Simulation summary

rev-vdW-DF2 predicts that In incorporated on the Ge sublattice (In$_\text{Ge}$) (site 2 of 2) in Ge$_{2}$SbAsTe$_{5}$ in No. 156 (1 in 8) has a lattice constant a of 4.220 Å, a lattice constant c of 16.86 Å, a mean distance from the doped site to its 6 nearest neighbours of 3.067 Å and a change in volume per atom of 0.316 %. r2SCAN meta-GGA predicts that SnKO$_{3}$ in No. 99 has a lattice constant a of 3.781 Å and a lattice constant c of 5.780 Å. r2SCAN meta-GGA gives Mg incorporated on the Zn sublattice (Mg$_\text{Zn}$) (next to 3 S and 1 Se) in ordered ZnSe$_{0.5}$S$_{0.5}$ in No. 156 (1 in 16) a lattice constant a of 3.917 Å, a lattice constant c of 12.85 Å, a mean distance from the doped site to its 4 nearest neighbours of 2.470 Å and a change in volume per atom of 0.961 %. PBE+D3(BJ) predicts that CdCl2 in R-3m has a lattice constant a of 3.858 Å, a lattice constant c of 17.46 Å, a density of 4.057 g/cm³, a mean distance to the nearest neighbour of 2.655 Å and a mean spacing of the layers of 5.822 Å. Experiment gives CdCl2 (R-3m) a = 3.854 Å (CdCl2 type) and a density of 4.047 g/cm³ (C19).